First-principles data

Calculations on a shorted metal-ferroelectric-metal structure of Pca2_1 HfO2(111) with Ru(0001) as top and bottom electrodes (6 cation planes thick, hcp Ru strained to fit the film, abrupt single-domain model, polarization counted from cubic fluorite, with 1/2 O removed and 1/2 N added for each outermost cation at its top interface) with r²SCAN+rVV10 (remark: not checked against measurements) yield a difference in average electron barrier height of the two interfaces (polarization up minus down) of -0.20 eV, an excess energy of the P↑ state over the P↓ state of -0.22 J m⁻² and a bias VTE on the top electrode for degenerate ±P states (linear approximation) of 0.33 V.
Calculations on Si_{i} migration in TaN [No. 189] with RPBE on r²SCAN geometries (remark: not checked against measurements) yield an energy of the true interstitial relative to the lowest-energy configuration, in which it occupies a host site of 2.27 eV.
With r²SCAN ΔSCF, we obtain for the point defect Pd_{Ge} in diamond-cubic Ge [No. 227] (at the measured lattice, charge 0, atom: Ge with 1 Pd at 2.41 Å and 3 Ge at 2.45 to 2.48 Å, 2.4 Å from the defect) (remark: such values missed their lab check; the ground state's spin is unsure; one k-point can split like atoms by about 0.3 eV) a Ge 2p initial-state CLS vs. defect-free bulk of -0.02 eV.
Calculations on an As atom (bonded to 1 H at 1.53 Å, 2 Ga at 2.49 to 2.50 Å and 1 In at 2.66 Å; bonded to the added H; 9.7 Å into the In0.5Ga0.5As from the other interface) at interstitial H (charge +1; 9.0 Å into the In0.5Ga0.5As from the interface) in a stack of Al2O3-covered, arsenic-terminated In0.5Ga0.5As(001) with DFT-HSE06 (remark: one small model of the interface; the alloy is an ordered stand-in) yield a q_As (IAO, ground state) of 0.02 e.
Calculations on a single Ir impurity in carbon-doped silicon oxide (SiCOH) with 25% CH2 bridging (charge 0, mean over cells) with DFT-r2SCAN (remark: the glass is a bond-switching model) yield a Bader charge of Ir at the start of migration of -0.99 e, a total magnetic moment in the initial state of migration of 1 Bohr magnetons, a nearest-neighbor distance of Ir in the initial state of migration of 2.04 Å and a lattice strain energy of the amorphous network before the migration jump of 6.39 eV.
Calculations on SiH3Cl adsorbed at 2.9 CH2CHCH2 nm⁻² precoverage on the Ni-terminated δ-Ni2Si(100) surface (axes b<a<c) (1.05 nm² cell) with RPBE//rev-vdW-DF2 (remark: the same calculation in rev-vdW-DF2 missed its lab check on clean surfaces; the layer rearranges into a higher form than its reference, and a lower one may exist; it may split as it lands) yield an adsorption energy penalty vs. the clean surface (positive = weaker binding) of 0.93 eV.
With rev-vdW-DF2, we obtain for an ordered monolayer of the amine C4H11N (R-NH2 → RNH2*, R = butyl) on bare WC(0001), ending in W (3.9 molecules per nm², 2 per cell) (remark: this kind of calculation missed its lab check; such tilts were far too large) a mean θ_tilt (tail axis to surface normal) of 47.5 °.
Calculations on one impact of a neutral 25 eV Cl atom on reconstructed adsorbate-free β-Si3N4(0001) (incident along the normal, aimed at a point 0.1 Å from the highest Si atom, on a line that passes 0.10 Å from Si 0.6 Å below the top and 1.66 Å from N at the top, slab at 0 K) with PBEsol molecular dynamics (remark: not checked against measurements; one trajectory, not a mean) yield a maximum depth d_max of Cl below the topmost host atom (negative above it) of -0.62 Å and a maximum kinetic energy of any recoiling slab atom of 14.77 eV.
With DFT-PBEsol, we obtain for Al2Pt [No. 225] (fluorite-type structure, in compression along [110], other stresses relaxed) (remark: past the first instability in r2SCAN) a compressive load per unit instantaneous area at 6% axial shortening of 3.63 GPa, a compressive load per unit instantaneous area at 6.6% axial shortening of 3.70 GPa, a compressive load per unit instantaneous area at 7% axial shortening of 3.69 GPa, a compressive load per unit instantaneous area at 7.5% axial shortening of 3.56 GPa and a compressive load per unit instantaneous area at 8% axial shortening of 3.40 GPa.
With r²SCAN+rVV10, we obtain for a shorted capacitor of wurtzite Al0.67Sc0.33N (0001) between Mo(110) electrodes (8 cation planes thick, ordered alloy with zigzag chains of the rarer cation, bcc Mo strained to fit the film, abrupt single-domain model, polarized from bottom to top, with one N vacancy in the layer of cation plane 2 from the bottom, one per 83 Å², neutral cell, planes counted from the interface that the polarization points away from) (remark: not checked against measurements) a layer-resolved density of states at EF for cation layer 1 of 0.044 per eV per cation, a layer-resolved density of states at EF for cation layer 2 of 0.0074 per eV per cation, a layer-resolved density of states at EF for cation layer 3 of 0.00087 per eV per cation, a layer-resolved density of states at EF for cation layer 4 of 0.00014 per eV per cation, a layer-resolved density of states at EF for cation layer 5 of 0.00028 per eV per cation and a layer-resolved density of states at EF for cation layer 6 of 0.0013 per eV per cation.
Calculations on gaseous SeH(OiPr) (name: hydrido(isopropoxo)selenium) with binary-encounter-Bethe (BEB) theory on Hartree-Fock orbitals with an ωB97M-V threshold (remark: this method missed its lab check) yield a maximum total electron-impact ionization cross section of 13.5 Å².
Calculations on the Al_{Si}–H_{i} complex in hafnon (HfSiO4) (charge -1, spin 1/2, about C1 symmetry) with DFT-HSE06 (remark: this charge is never the stable one) yield a total net spin on aluminum atoms of 0.00 electrons, a total net spin on hydrogen atoms of 0.60 electrons, a total net spin on hafnium atoms of 0.01 electrons, a total net spin on oxygen atoms of 0.38 electrons and a total net spin on silicon atoms of 0.00 electrons.
Calculations on gold (111) surface, bare before adsorption, with 10.3 × 10¹⁴ Cl atoms/cm² adsorbed (0.87 nm² cell) with RPBE//r²SCAN+rVV10 (remark: a rebuilt layer, which a real surface needn't reach; r2SCAN+rVV10 missed its lab check on level shifts) yield a work function Φ of 6.89 eV and a work function change relative to the unmodified surface of 1.90 eV.
Calculations on an H atom (neighbours In at 1.81 Å (which has 5 O), In at 1.94 Å (4 O); nearest O at 2.63 and 2.68 Å) at an O vacancy holding one H (charge +1; as H on metal; the missing O was bonded to 2 In and 1 Ga; nearest metals In at 2.0 Å, Ga at 2.0 Å, In at 2.1 Å, Ga at 3.2 Å and Zn at 3.6 Å) in amorphous oxide with a metal composition of In:Ga:Zn = 2:1:2 with DFT-r2SCAN (remark: such values missed their lab check, which had only other elements; a learned potential made the glass; includes a lasting rearrangement of the glass) yield a ²H NMR quadrupolar coupling parameter C_Q of 0.079 MHz and a quadrupolar asymmetry of 0.01.
With DFT-HSE06, we obtain for a Si vacancy near the interface of SiO2 on Si0.75Ge0.25(001) strained to Si (3.5 Å into the Si0.75Ge0.25 from interface 1) (remark: one site in one model; a nearby site is lower; a lower state of another sort isn't counted; includes a wider rearrangement of the stack; this method missed its lab check) an ε(0/-1) − E_VBM, Si0.75Ge0.25 of 0.43 eV and an ε(-1/-2) − E_VBM, Si0.75Ge0.25 of 0.75 eV.
With detailed balance with unit sticking on rev-vdW-DF2, we obtain for Al(iPr-amd)(CH3)2 adsorbed on Al/Cu-terminated θ-CuAl2(101) (iPr-amd: N,N'-diisopropylacetamidinate) (remark: this method missed its lab check on binding energies) a desorption rate constant at 200 °C, log10(k/s⁻¹) of 10.3, a desorption rate constant at 300 °C, log10(k/s⁻¹) of 12.0 and a desorption rate constant at 400 °C, log10(k/s⁻¹) of 13.2.
Calculations on an N vacancy with added H near the interface of Si3N4 on the polar faces of GaN (1.4 Å into the GaN from interface 1, the Ga face, (0001), of GaN against Si3N4) with DFT-HSE06 (remark: one site in one model; the passivant doesn't stay bonded at the defect; its depth differs with its charge; this method missed its lab check) yield a Fermi-contact term A_iso for Ga-69, atom of highest spin density, q = +3 of 185.1 MHz.
Calculations on a single Mn adatom at a type-A step edge (square microfacet) of Ru(0001) with transition-state theory on RPBE with PBEsol's prefactor (remark: the same calculation in r2SCAN+rVV10 missed its lab check on barriers; only a scale, as the barrier is under 3 kT) yield an on-terrace surface-diffusion hopping rate per path at 400 °C of 2.2e+11 s⁻¹.
Calculations on gaseous BMe2(OMe) (name: methoxydimethylborane) with binary-encounter-Bethe (BEB) theory on G0W0 levels//ωB97X-D3(BJ) (remark: not checked against measurements) yield a total electron impact ionisation cross-section at 100 eV of 12.7 Å², a total electron impact ionisation cross-section at 200 eV of 10.1 Å², a total electron impact ionisation cross-section at 500 eV of 5.98 Å² and a total electron impact ionisation cross-section at 1000 eV of 3.63 Å².
Calculations on the gas-phase dissociative ionization e⁻ + Y(iPr-fmd)3 → Y(iPr-fmd)2 + iPr-fmd⁺ (rearranged) + 2 e⁻ (iPr-fmd: N,N'-diisopropylformamidinato) with PBE0-D3(BJ)//ωB97X-D3(BJ) (remark: not checked against measurements) yield a thermochemical threshold at 0 K of 10.81 eV.
Calculations on the splitting of surface-bound Si2H6 into adsorbed SiH3SiH2 and one hydrogen adatom on the silicon-terminated (110) face of Mo3Si precovered with 17.0 oxygen atoms per square nanometer (1.35 nm² cell) with harmonic transition-state theory on RPBE//rev-vdW-DF2 (remark: the layer has a lower arrangement that the search missed; the barrier may be too high, as the path starts above the reactants' lowest state; the surface itself rearranges; counts from the reactant's rearranged layer; the top may be too high, as its layer is in a higher form than the reactant's; the search may have missed a lower arrangement of the layer; may include a further rebuilding of the surface) yield a log10(reaction probability per collision from the gas) at 300 °C, site blocking by the layer ignored of -45.6.
Calculations on Au on Al's site in α-Al2O3 [R-3c] (net spin 0 μB at charge +2 and 1 μB at charge +1) with DD-r²SCAN yield a double donor level (2+/+) above Ev of 2.64 eV and a double donor level (2+/+) below Ec of 7.50 eV.
Calculations on randomly placed interstitial C atoms in CoSi2 [No. 225] (5.8 per 100 lattice sites, begun on the site that a DFT search chose) with r²SCAN on PBEsol geometries (remark: the interstitials may not be on their most stable site) yield a change in energy per interstitial if begun instead on the site that a learned potential chose of 0.23 eV and a change in energy per interstitial if begun instead near sites of Co, with those atoms pushed between the sites of 0.26 eV.
With DFT-PBEsol, we obtain for randomly placed Sn atoms on Si sites in TiSi2 [No. 70] (2.9 per 100 lattice sites, or 4% of the Si sites) a theoretical density of 4.39 g cm⁻³ and a volume change relative to the perfect crystal with the same number of lattice sites (uncertainty at least 0.5 percentage points) of 2.3 %.
With HSE06 ΔSCF on r²SCAN+rVV10 geometries, we obtain for an N atom (in C6H17HfN2Se; bonded to 2 C and Hf; one of 2 alike) of the adsorbed product of the step O-Hf(NEtMe)3* + H2Se → O-Hf(NEtMe)2(SeH)* + HNEtMe (earlier: Hf(NEtMe)4 binds at O-H and loses NEtMe as HNEtMe) on hydroxylated α-cristobalite SiO2(101) (single silanols, 4.9 OH/nm²) (coverage 0.61 per nm²) (remark: not checked against measurements; the product may have lower forms) a N 1s BE shift with respect to N attached to 2 C and one Hf in gas-phase tetrakis(ethylmethylamino)hafnium of -0.01 eV.
With PBEsol on HSE06 geometries, we obtain for W on Hf's site next to Y on Zr's site in HfZrO4 [Pc] (polar orthorhombic phase, Hf and Zr in alternate (001) planes, charge -1, spin 1, about C1 symmetry, nucleus: Y with 8 O at 2.18 to 3.06 Å, part of the defect, 3.74 Å from the atom with the most spin) a Voronoi atomic spin population ρ of 0.006 electrons.
Calculations on interstitial O near the interface of SiO2 on 4H-SiC(1-100) (0.1 Å into the amorphous SiO2 from interface 2, bonded to 3 Si at charge +2, bonded to 2 Si at charge -2) with DFT-HSE06 (remark: one site in one model; a metastable level; its rebonding leaves an atom further out short of a bond; its depth differs with its charge; this method missed its lab check) yield a vertical transition level for charge -1 to -2 above the VBM of 4H-SiC of 3.44 eV, a Franck-Condon shift in the final state of the -1 → -2 charge transition of 0.65 eV, a vertical transition level for charge -2 to -1 above the VBM of 4H-SiC of 2.22 eV, a Franck-Condon shift in the final state of the -2 → -1 charge transition of 0.58 eV and a configuration coordinate displacement ΔQ for the -1/-2 transition of 1.8 amu^½ Å.
Calculations on the N_{O}–V_{Zn} complex in wurtzite ZnO [No. 186] (net spin 0 μB at charge +3 and 1 μB at charge +2, in a metastable form at charge +2) with DFT-HSE06 (remark: it has rearranged away from the named sites; the same atoms are lower as another defect; one charge is never the lowest (negative U); such values missed their lab check) yield a Franck–Condon relaxation energy in charge state +3 after a vertical transition from charge state +2 of 1.38 eV, a Huang–Rhys S of the final charge state +3 after a vertical transition at the geometry of charge state +2 of 49, an effective phonon energy ħΩ in charge state +3, along the +3/+2 configuration coordinate of 25 meV and an effective phonon energy ħΩ in charge state +2, along the +3/+2 configuration coordinate of 30 meV.
Calculations on a shorted metal-ferroelectric-metal structure of Pca2_1 Hf0.5Zr0.5O2(001) with Nb(110) as top and bottom electrodes (8 cation planes thick, ordered alloy, bcc Nb strained to fit the film, abrupt single-domain model, polarization counted from cubic fluorite, polarized from bottom to top, with one O moved from the film's outermost layer into the electrode at the top interface, one per 79 Å², neutral cell, planes counted from the interface that the polarization points away from) with r²SCAN+rVV10 (remark: not checked against measurements) yield a Fermi-level-referenced band shift from the defect at cation plane 7 of -0.03 eV and a Fermi-level-referenced band shift from the defect at cation plane 8 of 0.06 eV.
With r²SCAN on HSE06 geometries, we obtain for Si on Zr's site next to Ti on Zr's site in monoclinic ZrO2 [P21/c] (charge -1, spin 1/2, about C1 symmetry, nucleus: Zr with 7 O at 2.06 to 2.29 Å, 3.34 Å from the atom with the most spin) (remark: hardly checked against measurements for such a metal; the isotropic part lacks core polarization; in a test radical the isotropic part was over 25% off the all-electron value) a ⁹¹Zr anisotropic hyperfine coupling constant b (A∥ = a + 2b) of 0.39 MHz.
With PBEsol ΔSCF on r²SCAN+rVV10 geometries, we obtain for a C atom (in C2H6ClSi; bonded to 3 H and Si; one of 2 alike) of reacted SiMe2Cl2 (split into C2H6ClSi (on O) and Cl (on Hf)) on amorphous HfO2 with 6.7 OH per nm² (coverage 0.84 per nm²) (remark: its lab check passed, but had no case like this; one small patch, and a learned potential made the glass; other products may be lower) a C 1s core-level binding energy (CLBE, from the surface's pre-adsorption vacuum level, aligned to one measured peak) of 288.81 eV.
Calculations on SiGe (F-43m) with Cd replacing 1.56% of the Si atoms (3.7×10²⁰ cm⁻³) (ordered alloy, periodic array of neutral dopants, at the undoped r2SCAN lattice, no spin-orbit coupling) with DFT-r2SCAN (remark: not checked against measurements; its carriers are neither clearly free nor bound; the valence band edge is ill-defined) yield a theoretical mean energy of the in-gap impurity band above the valence band maximum of 0.13 eV, a theoretical lower edge of the in-gap impurity band relative to the VBM of 0.04 eV, a theoretical upper edge of the in-gap impurity band relative to the VBM of 0.28 eV, a fractional occupation of the impurity band in the band gap of 32 %, a weight of the in-gap impurity states on the Cd site of 11 % and a contribution from the neighbours of Cd to the impurity band in the band gap of 27 %.